DFT results

Within r2SCAN+rVV10, melt-quenched amorphous Se-In-Si (20 at.% In and 16 at.% Si, balance Se) (remark: a learned potential made the glass) is found to have a density of 4.391 g/cc, an E-modulus of 21.7 GPa, an average coordination number of 3.12, an average bond length of 2.513 angstrom and a formation energy of -0.478 eV/atom.
Within r²SCAN, amorphous Fe84B16 (remark: a learned potential made the glass) is found to have a density of 7.413 g/cc, an average coordination number of 12.3, an average bond length of 2.498 angstrom and a formation energy of 0.0520 eV/atom.
Within r²SCAN, melt-quenched amorphous SiCaON (21.9 at.% Si, 19.4 at.% Ca, 49.2 at.% O and 9.4 at.% N) (remark: a learned potential made the glass) is found to have a low-frequency dielectric constant of 9.33.
amorphous Si33Sb20Te32Se15 was studied in r2SCAN+rVV10 (remark: a learned potential made the glass), where its density equals 4.476 g/cc, its E-modulus equals 23.3 GPa, its average coordination number equals 2.89, its average bond length equals 2.552 angstrom and its formation energy equals -0.0337 eV/atom.
Within r2SCAN with HSE06's shift, melt-quenched amorphous tin zinc zirconium oxide (Zn/(Sn+Zn+Zr) = 0.3, Zr/(Sn+Zn+Zr) = 0.05) (remark: a learned potential made the glass) is found to have a refractive index at 633 nm of 2.058.
amorphous La39Hf33Zr28 oxide was studied in r²SCAN (remark: a learned potential made the glass), where its low-frequency dielectric constant equals 23.4.
melt-quenched amorphous hafnium zirconium yttrium oxide (Zr/(Hf+Zr+Y) = 0.36, Y/(Hf+Zr+Y) = 0.24) was studied in r2SCAN+rVV10 (remark: a learned potential made the glass), where its density equals 7.046 g/cc, its E-modulus equals 141 GPa, its average cation coordination equals 6.52, its average bond length equals 2.170 angstrom and its formation energy equals -3.76 eV/atom.
melt-quenched amorphous YSiZrHfON (11.4 at.% Y, 8.9 at.% Si, 8.9 at.% Zr, 7.8 at.% Hf, 53 at.% O and 10.1 at.% N) was studied in r²SCAN (remark: a learned potential made the glass), where its low-frequency dielectric constant equals 18.1.
Within r2SCAN+rVV10, melt-quenched amorphous Se-Sb-S (37 at.% Sb and 25 at.% S, balance Se) (remark: a learned potential made the glass) is found to have a density of 4.711 g/cc, an E-modulus of 19.2 GPa, an average bond length of 2.571 angstrom and a formation energy of -0.171 eV/atom.
melt-quenched amorphous SiBON (26.5 at.% Si, 11.3 at.% B, 46.6 at.% O and 15.5 at.% N) was studied in r2SCAN+rVV10 (remark: a learned potential made the glass), where its density equals 2.325 g/cc, its E-modulus equals 89.2 GPa, its average cation coordination equals 3.68, its average bond length equals 1.597 angstrom and its formation energy equals -2.31 eV/atom.
melt-quenched amorphous aluminum lanthanum zirconium oxide (La/(Al+La+Zr) = 0.37, Zr/(Al+La+Zr) = 0.07) was studied in r2SCAN with HSE06's shift (remark: a learned potential made the glass), where its calculated optical band gap Eg from the Tauc plot equals 5.65 eV and its refractive index at 633 nm equals 1.867.
Within r2SCAN+rVV10, melt-quenched amorphous aluminum hafnium silicon oxide (Hf/(Al+Hf+Si) = 0.29, Si/(Al+Hf+Si) = 0.24) (remark: a learned potential made the glass) is found to have a density of 4.985 g/cc, an E-modulus of 132 GPa, an average cation coordination of 4.95, an average bond length of 1.884 angstrom and a formation energy of -3.28 eV/atom.